Simulation summary

When Hf4Lu2BaS12 (C2/m) is calculated with r2SCANh, the theoretical least direct gap is 3.03 eV, the density is 5.32 g/cm³ and the energy above competing phases is 6 meV/atom.

When BeCu2SiTe4 (I-42m) is calculated with HSE06+D3, the theoretical least direct gap is 1.16 eV, the theoretical band gap with spin-orbit coupling is 0.69 eV, the density is 5.85 g/cm³ and the energy above competing phases is 17 meV/atom.

When InZnPS (R3m) is calculated with DFT-HSE06, the theoretical least direct gap is 1.72 eV.

When CdLi6Ge3Te2Se4S4 (C2) is calculated with DFT-HSE06, the theoretical least direct gap is 2.76 eV and the theoretical band gap with spin-orbit coupling is 2.60 eV.

When copper(I) tetrafluoroborate (Pbca) is calculated with r2SCAN+rVV10, the theoretical least direct gap is 1.94 eV.

When Cu3SbS3 (P212121) is calculated with DFT-HSE06, the theoretical least direct gap is 2.18 eV. Measurements on Cu3SbS3 (I-43m) find a band gap of 1.0 eV (approximate).

We ran HSEsol on BiBaCl5 (C2/c) and found that its theoretical least direct gap is 3.36 eV, its theoretical band gap with spin-orbit coupling is 2.64 eV, its density is 3.50 g/cm³ and its energy above competing phases is 73 meV/atom.

We ran DFT-HSE06 on Ba7Ge2S6 (Imm2) and found that its theoretical least direct gap is 1.79 eV and its theoretical band gap with spin-orbit coupling is 1.49 eV.

We ran DFT-HSE06 on TlTaF8 (C2/m) and found that its theoretical least direct gap is 4.31 eV and its theoretical band gap with spin-orbit coupling is 4.26 eV.

We ran DFT-HSE06 on TbSiSe3 (R-3) (remark: 4f levels left out) and found that its theoretical least direct gap is 2.22 eV and its theoretical band gap with spin-orbit coupling is 2.16 eV.

We ran HSEsol on ZnBaOTe (P63mc) and found that its theoretical least direct gap is 2.98 eV, its theoretical band gap with spin-orbit coupling is 2.70 eV, its density is 5.74 g/cm³ and its energy above competing phases is 28 meV/atom.

We ran DFT-HSE06 on LiGdHg10Se4S8 (P1) and found that its theoretical least direct gap is 0.80 eV.